Calculated properties

AuSb (gold antimonide) in P63/mmc, (10-10) slab by r2SCAN+rVV10 => surface energy per unit area 0.63 J/m2
CdSnAsP in Cc, (001) slab by DFT (r2SCAN) => surface energy per unit area 0.68 J/m2
Sc4HfN4 (scandium hafnium nitride) in R-3m, (0001) slab by DFT (r2SCAN) => surface energy per unit area 1.61 J/m2
Bi2Sb2Te3 in R-3m, (0001) surface by r2SCAN+rVV10 => surface energy per unit area 0.23 J/m2
C15 ZrFe2 in Fd-3m, (311) surface by DFT (r2SCAN) => surface energy per unit area 2.39 J/m2
Zn2Ti3O8 (zinc titanium oxide) in P63mc, (10-13) slab by DFT (r2SCAN) => surface energy per unit area 1.00 J/m2
CuBe2GaSe4 (copper beryllium gallium selenide) in I-4, (103) slab by DFT (r2SCAN) => surface energy per unit area 0.59 J/m2
Hg2ZnSe3 (mercury zinc selenide) in Imm2, (010) slab by r2SCAN+rVV10 => surface energy per unit area 0.32 J/m2
Hf4AlP in P4/mcc, (201) surface by DFT (r2SCAN) => surface energy per unit area 2.21 J/m2
Li2Zn3Ti6O16 (lithium zinc titanium oxide) in P21, (100) slab by DFT (r2SCAN) => surface energy per unit area 0.96 J/m2
intermetallic Lu2CoAl3 in P63/mmc, (21-30) slab by DFT (r2SCAN) => surface energy per unit area 1.59 J/m2
intermetallic Hf2NbAl in Cmcm, (010) slab by DFT (r2SCAN) => surface energy per unit area 2.09 J/m2
Na4SnO3 (sodium tin oxide) in Cc, (10-1) slab by DFT (r2SCAN) => surface energy per unit area 0.52 J/m2
PbSc2Te4 (lead scandium telluride) in I41/amd, (001) slab by r2SCAN+rVV10 (remark: perhaps lowered by a distortion) => surface energy per unit area 0.53 J/m2
Ca2P2Se6 in P21/c, (100) surface by DFT (r2SCAN) => surface energy per unit area 0.25 J/m2
NaSn4Te5 (sodium tin telluride) in Immm, (105) slab by r2SCAN+rVV10 => surface energy per unit area 0.30 J/m2
ordered Mg0.125Zn0.875O in P3m1, (10-10) slab by r2SCAN+rVV10 => surface energy per unit area 1.32 J/m2
Ag2MnSiSe4 in Pc, (010) slab by DFT (r2SCAN) => surface energy per unit area 0.25 J/m2
Co6Ge2B in Amm2, (131) slab by DFT (r2SCAN) => surface energy per unit area 1.68 J/m2
Cu2BeSnTe4 (copper beryllium tin telluride) in I-4, (110) slab by DFT (r2SCAN) (remark: may be polar) => surface energy per unit area 0.43 J/m2
MnSn4 in I4/mmm, (116) surface by r2SCAN+rVV10 => surface energy per unit area 0.81 J/m2
PbZrO4 in P21212, (001) surface by DFT (r2SCAN) => surface energy per unit area 1.12 J/m2
intermetallic Ti2MoIr in Fm-3m, (331) slab by DFT (r2SCAN) => surface energy per unit area 2.85 J/m2
Lu2UO6 in P321, (10-11) surface by DFT (r2SCAN) (remark: may be polar) => surface energy per unit area 1.05 J/m2